Calculated properties

Calculations on the PbTiO3(100) [P4mm]/CdZnTe2(001) [P-4m2] [zincblende (100)] heterojunction with r2SCAN+rVV10 with HSE06 band edges yield a valence band discontinuity ΔE_v (positive if higher in PbTiO3) of -1.98 eV and a conduction band discontinuity ΔE_c (positive if higher in PbTiO3) of -0.65 eV.
With r2SCAN+rVV10, we obtain for the PtCoO2(11−20)/In(101) interface a film–substrate separation of 1.89 Å.
With r2SCAN+rVV10 with HSE06 band edges, we obtain for Pt(001) on Si3N4(10−10) (β-silicon nitride structure) an n-type SBH of 3.92 eV.
With r2SCAN+rVV10, we obtain for Al2O3(100) [C2/m] grown on VN(100) [Fm-3m] (remark: an idealized interface; this method failed its lab check) an inverse interface capacitance (electronic response only) of 1.5 m²/F and an EOT increase with ions held fixed of 0.5 Å.